## PdSn4 deposited on AlGaSb2(110)
r2SCAN with HSE06 band edges results
remark: this method failed its lab check
electron Schottky barrier: 0.48 eV
hole Schottky barrier: 0.36 eV

## Pb(111) on ZnO(11−20) (wurtzite structure)
r2SCAN+rVV10 with HSE06 band edges results
electron Schottky barrier: 0.00 eV

## Fm-3m NbN(100) on I-42d CuAlSe2(110)
r2SCAN+rVV10 with HSE06 band edges results
remark: this method failed a lab check: a barrier's change between two metals on one substrate
electron Schottky barrier: 1.03 eV
hole Schottky barrier: 1.28 eV

## Pb(111) on GaN(11−20) (wurtzite structure)
r2SCAN+rVV10 with HSE06 band edges results
electron Schottky barrier: 1.15 eV
lab value: Pb on GaN: Schottky barrier for electrons 0.73 eV ((0001) face, laterally homogeneous, extrapolated to n=1, I/V)

## amorphous Y0.9Ga0.1O1.5 deposited on 1L-MoS2
r2SCAN with hybrid band edges results
remark: a learned potential made the glass; this method failed its lab check
conduction band step from MoS2 to Y0.9Ga0.1O1.5: 3.301 eV
valence band step from Y0.9Ga0.1O1.5 to MoS2: 0.289 eV

## NiSb on ZnO(0001)
r2SCAN with HSE06 band edges results
remark: this method failed its lab check
electron Schottky barrier: -0.34 eV
hole Schottky barrier: 2.84 eV

## ScGe(010) (Cmcm) on a BaTiO3(11-20) (R3m) substrate
r2SCAN+rVV10 with HSE06 band edges results
remark: this method failed a lab check: a barrier's change between two metals on one substrate
electron Schottky barrier: 0.24 eV
hole Schottky barrier: 3.43 eV

## Pt(001) on BaSO4(001) (baryte structure)
r2SCAN+rVV10 with HSE06 band edges results
electron Schottky barrier: 4.70 eV

## V3B2(100) (P4/mbm) on an AlP(110) (F-43m) substrate
r2SCAN+rVV10 with HSE06 band edges results
remark: this method failed a lab check: a barrier's change between two metals on one substrate
electron Schottky barrier: 0.50 eV
hole Schottky barrier: 1.77 eV

## Ru(0001) on SrSnO3(001) (orthorhombic perovskite structure)
r2SCAN+rVV10 with HSE06 band edges results
remark: the interface didn't stay intact
electron Schottky barrier: 0.25 eV

## ZrGe2 deposited on InP(100)
r2SCAN with HSE06 band edges results
remark: this method failed a lab check: a barrier's change between two contacts on one III–V crystal; this method failed a lab check: a barrier's change between two nitrides or other such compounds on Si or Ge
electron Schottky barrier: 0.19 eV
hole Schottky barrier: 1.15 eV

## Cu as an interstitial at the interface of NiGe(001) on Ge(001), 1.03×10¹⁴ per cm²
r²SCAN results
remark: another sort of site lies lower; the Fermi level reaches a band edge; an idealized interface; this method failed its lab check
electron Schottky barrier height: 0.36 eV
hole barrier height: -0.01 eV

## TaAs(101) (I41md) on a SrBiO3(10-1) (P21/c) substrate
r2SCAN+rVV10 with HSE06 band edges results
remark: this method failed a lab check: a barrier's change between two metals on one substrate
electron Schottky barrier: -0.02 eV
hole Schottky barrier: 1.11 eV

## LaRh2 on SiGe(001)
r2SCAN with HSE06 band edges results
remark: this method failed its lab check
electron Schottky barrier: 0.41 eV
hole Schottky barrier: 0.62 eV

## NiAl(110) on Ca-ended CaZrO3(010) (orthorhombic perovskite structure)
r2SCAN+rVV10 with HSE06 band edges results
electron Schottky barrier: 1.58 eV

## WIr deposited on AlN(0001)
r2SCAN with HSE06 band edges results
remark: this method failed its lab check
electron Schottky barrier: 3.00 eV
hole Schottky barrier: 2.60 eV

## NbN(100) (Fm-3m) on a BaHfN2(001) (P4/nmm) substrate
r2SCAN+rVV10 with HSE06 band edges results
remark: this method failed a lab check: a barrier's change between two metals on one substrate
electron Schottky barrier: 1.48 eV
hole Schottky barrier: 0.66 eV

## MgPd on AlGaN2(0001)
r2SCAN with HSE06 band edges results
remark: this method failed its lab check
electron Schottky barrier: 1.82 eV
hole Schottky barrier: 2.37 eV

## YGe3(010) (Cmcm) on a MoS2(0001) (R3m) substrate
r2SCAN+rVV10 with HSE06 band edges results
remark: this method failed a lab check: a barrier's change between two metals on one substrate
electron Schottky barrier: 0.44 eV
hole Schottky barrier: 0.97 eV

## ZrIr3(111) (Pm-3m) on a Se(10-10) (P3121) substrate
r2SCAN+rVV10 with HSE06 band edges results
remark: this method failed a lab check: a barrier's change between two metals on one substrate
electron Schottky barrier: 1.31 eV
hole Schottky barrier: 0.27 eV

## NiSi on Si(001), with segregated Se
r2SCAN with HSE06 band edges results
remark: this method failed its lab check
electron Schottky barrier: 0.33 eV
hole Schottky barrier: 0.79 eV

## C49-TiSi2 on Si(111), with segregated Ga
r2SCAN with HSE06 band edges results
remark: this method failed its lab check
electron Schottky barrier: 0.53 eV
hole Schottky barrier: 0.59 eV

## Si_Ga substitutional defect at the interface between Pt(110) and β-Ga2O3(100), 1.89×10¹⁴ cm⁻²
r²SCAN results
remark: a lone dopant may differ; an idealized interface; this method failed its lab check on Si and Ge
electron Schottky barrier height: 0.13 eV
hole barrier height: 2.89 eV

## Pt(110) (Fm-3m) on a VFeSb(110) (F-43m) substrate
r2SCAN+rVV10 with HSE06 band edges results
remark: this method failed a lab check: a barrier's change between two metals on one substrate
electron Schottky barrier: 0.88 eV
hole Schottky barrier: 0.56 eV

## 1L-TiS3/Td-MoTe2
r2SCAN+rVV10 with HSE06 band edges results
remark: this method failed a lab check: a barrier's change between two contacts, against spectra
electron Schottky barrier: 0.319 eV
hole Schottky barrier: 0.796 eV

## 1L-SnS/Al(111)
r2SCAN+rVV10 with HSE06 band edges results
remark: this method failed a lab check: a barrier's change between two contacts, against spectra
electron Schottky barrier: 0.838 eV
hole Schottky barrier: 1.30 eV

## HfN deposited on Ge(111)
r2SCAN with HSE06 band edges results
remark: this method failed its lab check
electron Schottky barrier: 0.33 eV
hole Schottky barrier: 0.32 eV

## Bi(01-12) (R-3m) on a BAs(110) (F-43m) substrate
r2SCAN+rVV10 with HSE06 band edges results
remark: this method failed a lab check: a barrier's change between two metals on one substrate
electron Schottky barrier: 1.59 eV
hole Schottky barrier: 0.17 eV

## SiTe2(0001) (P-3m1) on an In2Ge2O7(010) (C2/m) substrate
r2SCAN+rVV10 with HSE06 band edges results
remark: this method failed a lab check: a barrier's change between two metals on one substrate
electron Schottky barrier: 1.34 eV
hole Schottky barrier: 2.54 eV

## CuAu(101) on AlN(11−20) (wurtzite structure)
r2SCAN+rVV10 with HSE06 band edges results
electron Schottky barrier: 3.24 eV

## Ca deposited on N-terminated diamond(110)
r2SCAN with HSE06 band edges results
remark: this method failed its lab check
electron Schottky barrier: 1.80 eV
hole Schottky barrier: 3.49 eV

## I4/m Ti5Te4(100) on Cmc21 BaZnF4(010)
r2SCAN+rVV10 with HSE06 band edges results
remark: this method failed a lab check: a barrier's change between two metals on one substrate
electron Schottky barrier: 1.30 eV
hole Schottky barrier: 5.87 eV